DFT results

LaPt2B2C (space group I4/mmm), (100) surface, 9.6 Å film | LDA | computed energy band gap 0.00 eV [experiment: bulk LaPt2B2C (LuNi2B2C type, I4/mmm): band gap 0 eV (a metal, no gap)]
V3W5 (space group P4/mmm, No. 123), (110) facet, 10.9 Å film | HSE06 | computed energy band gap 0.00 eV